First-principles data

DFT-r2SCAN predicts that TbScS3 (space group Pnma, #62) (remark: 4f levels left out) has a calculated least direct gap of 2.25 eV.